When one CO molecule on free-standing monolayer 1H-MoS2, one-ring hole (three Mo plus three S columns) is calculated with RPBE-D3(0) on r2SCAN+rVV10 geometries (remark: r2SCAN+rVV10 missed its lab check on the few such cases measured; the empty sheet may be in a higher spin state; the molecule can also react with the sheet), the adsorption energy (in its physisorption well, negative if bound) is -0.114 eV. When the reaction Cu(hfac)(vtms)* → Cu(vtms)* + hfac* on Al/Cu-terminated θ-CuAl2(101) (hfac: hexafluoroacetylacetonate, vtms: vinyltrimethylsilane, SiC5H12) is calculated with r2SCAN+rVV10//rev-vdW-DF2 (remark: the same calculation in rev-vdW-DF2 missed its lab check), the activation barrier from the adsorbed reactant is 0.13 eV and the energy of the transition state relative to the gas-phase reactant is -2.34 eV. We ran r2SCAN ΔSCF on r2SCAN+rVV10 geometries on a C atom (in C2H5Zn; bonded to 3 H and C) of the adsorbed product of the step ZnEt2 → ZnEt* + Et* on pristine rutile TiO2(110) (0.87 nm⁻² coverage) (remark: not checked against measurements; the product may have lower forms) and found that its core-level C 1s binding-energy shift (relative to C bonded to 3 H and C in gaseous ZnEt2) is -0.26 eV, its initial-state part of the C 1s shift (relative to C bonded to 3 H and C in gaseous ZnEt2) is 1.16 eV and its final-state (screening) part of the C 1s shift (relative to C bonded to 3 H and C in gaseous ZnEt2) is -1.42 eV. When (V + Li)-doped rutile TiO2 (16-f.u. cell, Ti sites substituted with 3 V and 1 Li) (lowest-energy config. found, stress = 0, SG P1, ideal rutile axes, a ≤ b) is calculated with DFT-PBEsol (remark: not checked against measurements; functionals disagree on whether it's polar; undoped rutile TiO2 comes out much too soft; includes local shifts around the defects), the mean polar displacement of Ti along a is 0.004 Å, the mean polar displacement of Ti along b is 0.010 Å and the mean polar displacement of Ti along c is 0.053 Å. When Cu on Zn's site next to interstitial H in wurtzite ZnO (P63mc) (net spin 1 μB at charge +1 and 0 μB at charge 0) is calculated with DD-r2SCAN (remark: such values missed their lab check), the relaxation energy (charge +1, from the geometry of charge 0) is 1.08 eV, the Huang Rhys factor (charge +1, from the geometry of charge 0) is 26, the effective phonon energy (charge +1, along the +1/0 configuration coordinate) is 37 meV, the relaxation energy (charge 0, from the geometry of charge +1) is 0.89 eV, the Huang Rhys factor (charge 0, from the geometry of charge +1) is 31 and the effective phonon energy (charge 0, along the +1/0 configuration coordinate) is 24 meV. When a substitutional phosphorus impurity at the nitrogen site (PN) in β-silicon nitride (P6_3/m, No. 176) (6h site of nitrogen, -2 charge state, off-site relaxed P, no scattering by free carriers, 1·10²⁰ defects per cm³) is calculated with HSE06 (partly with r2SCAN force constants) + T-matrix and Boltzmann transport (remark: the same calculation in r2SCAN missed its lab check on dopants that give free carriers; the defect's scattering is probably a little low; this method makes the pure crystal's conductivity far too high), the lattice thermal conductivity at 300 K (perpendicular to c) is 67.4 W/(m K) and the lattice thermal conductivity at 300 K (along c) is 107 W/(m K). When the reaction CH4* → CH3* + H* on Si-terminated IrSi(011) (axes b < a < c) precovered with 8.9 CH3 per nm² (1.57 nm² of surface per periodic cell) is calculated with harmonic transition-state theory on RPBE//rev-vdW-DF2 (remark: the layer has a lower arrangement that the search missed; counts from the reactant's rearranged layer; the top may be too high, as its layer is in a higher form than the reactant's), the log10 of the backward rate constant in s⁻¹ (300 °C, per site at unit coverages) is 2.0 and the log10 of the reaction probability per collision from the gas (300 °C, if the layer doesn't block it) is -26.9. We ran LAK on r2SCAN geometries on an O atom (bonded to 1 In, 2 Ga and 1 Zn at 1.92 to 2.20 Å) in amorphous oxide with a metal composition of In:Ga:Zn = 3:1:1 (pristine structure from quench run 7) (remark: such values missed their lab check; a learned potential made the glass) and found that its quadrupole coupling C_Q of ¹⁷O is 3.42 MHz. We ran DFT-r2SCAN on an In atom (bonded to 5 O; 2.57 Å from the defect) at interstitial H (charge +1; as a hydroxyl; nearest metals In at 2.5 Å, In at 2.5 Å, In at 2.6 Å, In at 2.7 Å and In at 3.5 Å) in non-crystalline In-Zn oxide of metal composition In:Zn = 1:2 (remark: such values missed their lab check, which had only other elements; a learned potential made the glass; includes a lasting rearrangement of the glass; the sign means little, as η is near 1) and found that its quadrupole coupling C_Q of ¹¹⁵In is -197 MHz and its field-gradient asymmetry η is 0.98. We ran r2SCAN + T-matrix and Boltzmann transport on a substitutional tin impurity at the carbon site (SnC) in 3C-silicon carbide (defect charge +3, spin moment 3 μB, concentration 1·10²⁰ cm⁻³, neglecting scattering by free electrons and holes) (remark: this method missed its lab check on dopants that give free carriers; the defect's scattering is probably a little low; leaves out scattering by the defect's spin or reorientation; may not be converged in the phonon mesh) and found that its lattice thermal conductivity at 200 K is 220 W/(m K), its lattice thermal conductivity at 400 K is 147 W/(m K) and its lattice thermal conductivity at 600 K is 112 W/(m K). We ran DFT-r2SCAN on a substitutional gadolinium impurity at the boron site (GdB) in cubic boron nitride (remark: this charge state isn't settled) and found that its Bader charge of the Gd atom (defect charge +2) is 1.86 e. When polar orthorhombic (Pca21) ZrO2 with Sc on 9.38% of the cation sites and V on 9.38% of the cation sites (stress-free, one quasi-random Zr26Sc3V3O64 cell, uniform polarization reversal through the tetragonal structure) is calculated with DFT (LDA) (remark: not checked against measurements), the switching barrier is 17.1 meV per formula unit, the energy of the reversed state relative to the start, with the dopants left in place is 3.3 meV per formula unit and the spontaneous polarization (half the charge switched along c) is 47.3 μC/cm². We ran DFT-r2SCAN on a substitutional nickel impurity at the niobium site (NiNb) in NbSi2 (niobium disilicide) (P6_222, No. 180) (remark: not checked against measurements) and found that its solution energy (against bulk Ni and bulk Nb) is 2.66 eV. We ran G0W0@ωB97X-D3(BJ)//ωB97X-D3(BJ) on gaseous Y(NH2)(NEtMe)2 (name: amidobis(ethylmethylamido)yttrium) (remark: not checked against measurements) and found that its binding energy of occupied level 1 (counted from the highest, with levels of like energy grouped) is 7.6 eV, its binding energy of occupied level 2 (counted from the highest, with levels of like energy grouped) is 7.8 eV, its binding energy of occupied level 3 (counted from the highest, with levels of like energy grouped) is 8.7 eV, its binding energy of occupied level 4 (counted from the highest, with levels of like energy grouped) is 10.1 eV, its binding energy of occupied level 5 (counted from the highest, with levels of like energy grouped) is 10.3 eV and its binding energy of occupied level 6 (counted from the highest, with levels of like energy grouped) is 11.5 eV. We ran binary-encounter-Bethe (BEB) theory on Hartree-Fock orbitals with an ωB97M-V threshold on gaseous CaCl2 (name: calcium dichloride) (remark: this method missed its lab check) and found that its peak total electron-impact ionization cross section is 10.2 Å². When S at the asymmetric 35.4° grain boundary (1 -4 1)/(-11 -4 5) (Σ27) in L12 Al3Sc (putative ground state, 1.88 solutes/nm²) is calculated with RPBE (remark: not checked against measurements; the solute changed the boundary's structure; counted from an added atom in the bulk, though it's lower there on a host's site; a lower structure may exist), the segregation energy from an interstitial site in bulk Al3Sc (negative if bound) (mean per solute atom) is -3.41 eV. When Mo(C6H6)2 adsorbed on Ru(0001), with a quarter layer of O in hcp hollows (2×2) (coverage 0.99 per nm², intact) is calculated with r2SCAN+rVV10 (remark: partly dissociated, with a bond stretched by over 18%; at best metastable, as a reacted form is lower in r2SCAN+rVV10; a bond of the surface opens), the shortest bond from adsorbate Mo to surface Ru is 2.26 Å, the shortest bond from adsorbate C to surface Ru is 2.45 Å, the shortest bond from adsorbate Mo to surface O is 1.96 Å, the shortest bond from adsorbate H to surface Ru is 1.89 Å, the largest change in Mo-C bond length on adsorption is 2.112 Å and the largest change in C-H bond length on adsorption is 0.077 Å. We ran DFT-r2SCAN on an In atom (bonded to 6 O; 2.06 Å from the defect) at an O vacancy (charge +2; the missing O was bonded to 4 In; nearest metals In at 2.1 Å, In at 2.2 Å, In at 2.5 Å, In at 2.7 Å and In at 3.0 Å) in amorphous oxide with a metal composition of In:Ga:Zn = 10:1:1 (remark: not checked against measurements; a learned potential made the glass; includes a lasting rearrangement of the glass; without the cell's charged background, about 0.2 eV higher per unit of positive charge; with the core hole its sign may differ) and found that its initial-state In 1s binding-energy shift (relative to its element's mean in the defect-free film) is 0.30 eV and its initial-state In 1s binding-energy shift (relative to the same atom without the defect) is 0.11 eV. When one impact of a neutral 25 eV F atom on clean Si(100) surface with the p(2×2) buckled-dimer reconstruction (at normal incidence, aiming point 0.1 Å from the highest Si atom, line of incidence 0.10 Å from surface Si and 1.82 Å from Si at a depth of 1.4 Å, substrate at 0 K, depths relative to the highest substrate atom, positive into the substrate) is calculated with r2SCAN molecular dynamics (remark: the pseudopotentials make the closest collision's repulsion too low; one trajectory, not a mean), the distance from the projectile to its nearest atom (at 39.8 fs) is 3.38 Å. We ran rev-vdW-DF2 on the band of the O-H stretch of weakly hydrogen-bonded OH bonded to three In (one mode per cell) at the reacting site after the step O-H* + HfCl4 → O-HfCl3* + HCl on hydroxylated (111) surface of bixbyite In2O3 with a bridging OH density of 3.4 nm⁻² (cell covering 1.8 square nanometres) (remark: the product may have lower forms) and found that its mean length of the stretching bonds is 0.983 Å. We ran transition-state theory on PBEsol with r2SCAN+rVV10's prefactor on Si/Ag(100) (single adatom) (remark: the same calculation in r2SCAN+rVV10 missed its lab check on barriers) and found that its rate per path of hopping in the easiest direction (25 °C) is 0.00026 s⁻¹, its rate per path of hopping in the easiest direction (100 °C) is 0.49 s⁻¹, its rate per path of hopping in the easiest direction (250 °C) is 2700 s⁻¹ and its rate per path of hopping in the easiest direction (400 °C) is 320000 s⁻¹. We ran DFT-HSE06 on a fluorine–magnesium defect pair (FO–MgHf) in baddeleyite-type hafnia (charge 0, spin 1/2, on the O site with 3 Hf at a mean 2.08 Å, about C1 symmetry, nucleus: O with 2 Hf at 2.00 to 2.01 Å and 1 Mg at 2.13 Å, 2.72 Å from the atom with the most spin) (remark: this charge is never the stable one) and found that its net p spin on the atom (in its PAW sphere) is 0.031 electrons. When a carbon–magnesium defect pair (CN–MgAl) in AlN (aluminum nitride) (charge 0, spin 1, about Cs symmetry, nucleus: Al with 3 N at 1.85 to 1.88 Å and 1 C at 2.01 Å, 2.01 Å from the atom with the most spin, mean of 2 alike) is calculated with PBEsol on HSE06 geometries (remark: the ground state is unsure; the isotropic part lacks core polarization), the isotropic ²⁷Al hyperfine coupling a is -2.31 MHz and the axial ²⁷Al hyperfine coupling b (A∥ = a + 2b) is 6.01 MHz. When neutral Si–O bond hydrolysis in Si(OH)F2–OSiH3 (SiO2 cluster model) in water (associative reaction in pure water with 4 more waters included explicitly) is calculated with r2SCAN-D4/SMD//B3LYP-D4 (remark: this method missed its lab check), the Gibbs energy of the third intermediate relative to the separated reactants (adduct, 25 °C) is 33.7 kJ/mol and the Gibbs energy of the product complex relative to the separated reactants (25 °C) is 10.7 kJ/mol. We ran r2SCAN+rVV10 with HSE06 band edges on interstitial manganese (Mn_{i}) in As2Se3 (arsenic selenide) (C2/m, No. 12) (remark: a lower state may be missing; this method missed its lab check on levels) and found that its zero phonon line (hole capture at charge -1) is 0.54 eV. When a tungsten self-interstitial (W_{i}) in WSi2 (tungsten disilicide) (I4/mmm, No. 139) is calculated with PBEsol + transition-state theory with r2SCAN vibrations (remark: the same calculation in r2SCAN missed its lab check on diffusion in compounds; its lowest form is W on Si's site plus Si interstitial; a lower path may exist), the log10 of the defect's own diffusion coefficient in cm²/s at 300 °C (along c) is -24.4. We ran r2SCAN ΔSCF on r2SCAN+rVV10 geometries on a surface Zn atom (bonded to 4 O; 2.6 Å below the adsorbate-free surface's top heavy atom) beside the adsorbed product of the step O-GaEt2* + H2O → O-GaEt(OH)* + C2H6 (earlier: GaEt3 binds at O-H and loses Et as C2H6) on a-InGaZnO4 (6.9 OH/nm²) (0.86 nm⁻² coverage) (remark: its lab check passed, but had no case like this; one small patch, and a learned potential made the glass; the surface is metastable, as it has a lower form; its calibration, in a metal, may not carry over; the product may have lower forms) and found that its core-level Zn 2p3/2 binding energy (from the vacuum level of the adsorbate-free surface, calibrated to one measured line) is 1026.18 eV. When the gas-phase protolysis SiHCl3 + PH3 → PH2SiHCl2 + HCl is calculated with CCSD(T)//ωB97X-D3(BJ) (remark: the same calculation in ωB97M-V missed its lab check on activation energies), the activation enthalpy at 298 K (from separated reactants, singlet path) is 173.0 kJ/mol. We ran RPBE//rev-vdW-DF2 on SiCl4 on CH3-covered, Si-terminated TaSi2(10-12) (CH3 coverage 6.5 nm⁻²) (1.53 nm² of surface per periodic cell) (remark: the same calculation in rev-vdW-DF2 missed its lab check on clean surfaces; the surface itself rearranges) and found that its adsorption energy (negative if bound) is 0.22 eV and its change in adsorption energy from the clean surface (positive if weaker) is -0.01 eV. When aqueous hydrolysis of the Si-O bond joining Si(OH)3 and OSi(CH3)3 in a silylated-oxide or low-k-film cluster model, with water as the only reagent (associative reaction in pure water with 3 more waters included explicitly) is calculated with LC-ωPBE-D3(BJ)/SMD//B3LYP-D4 (remark: this method missed its lab check; the change with temperature is unreliable), the log10 of the Eyring rate per bond in s⁻¹ (80 °C, in pure water) is -3.4 and the log10 of the Eyring rate per bond in s⁻¹ (160 °C, in pure water) is -2.3. When Pb on Te's site in free-standing monolayer 2H-MoTe2 is calculated with rev-vdW-DF2, the most stable charge with Fermi level in mid gap is 0.00 e. When InSb (space group F-43m) doped with 2.3×10²⁰ cm⁻³ Se occupying 1.56% of the Sb sublattice (ordered neutral dopants, r2SCAN+rVV10 lattice parameters of the pristine host, spin-orbit coupling neglected) is calculated with DFT-r2SCAN (remark: not checked against measurements; the sampled k-points may miss some valleys), the Fermi level above the conduction band edge (undoped host with as many electrons in jellium) is 0.841 eV.